Calculated properties

Within PBE0, tetragonal ScPO4 [I-4, tetragonal] is found to have a calculated smallest direct gap of 7.461 eV.

Within RPBE, the (010) face of monoclinic TaAlO4 [C2/c, monoclinic] (d_slab = 10.0 Å) is found to have an ionization energy of 6.8 eV.

A film with its surfaces parallel to the (100) planes of Al3Ag (≈10-Å-thick layer, film plane {111} in the underlying cubic frame) was studied in DFT (PBE), where its work function equals 4.0 eV.

The (100) face of t-HfO2 (d_slab = 3.6 Å) was studied in revPBE (remark: doubtful: it includes the strain energy of another functional's geometry), where its surface energy equals 0.7 J/m2.

Measurements on TaSi2 (P6222) find a work function of 4.71 eV (298 K). Within vdW-DF-cx, the (0001) surface of C40 TaSi2 [P6222] (10.9 Å film) is found to have a work function of 4.3 eV.

When ZnSe (F-43m) is measured, the band gap is 2.7 eV (p-type). 4H-ZnSe was studied in DFT-LDA, where its calculated band gap equals 1.1 eV.

Within r2SCAN meta-GGA, a neutral Al monovacancy (VAl) (next to 1 As and 3 P) in trigonal Al2InP2As [P3m1, trigonal] (24-atom cell, chemical potentials of the pure elements) (remark: doubtful: it includes the strain energy of another functional's geometry) is found to have a defect formation energy of 5.0 eV.

The (110) face of orthorhombic Ni2CoSi6 [Immm, orthorhombic] (d_slab = 12.3 Å) was studied in DFT-LDA, where its work function equals 5.0 eV.